First-principles data

We ran r2SCAN on r2SCAN+rVV10 geometries on a freestanding (110)-oriented monoclinic HfO2 (P21/c) thin film with a thickness of 8 cation layers (F substituted for O at 2 F per O, 1 O replaced per 38 Å² on each face) (remark: not checked against measurements) and found that its surface formation energy (mean of both faces, relative to the crystal and free HF and H2O at 0 K) is 0.42 J/m^2, its E_form referenced to monoclinic P21/c bulk and free molecular HF and H2O at 0 K is 123.9 meV per cation, its total-energy change per oxygen atom of the bare film replaced by 2 F, with uptake of HF and release of H2O (exothermic if negative) is -2.939 eV and its magnitude of the vacuum-level step across the film is 0.00 eV.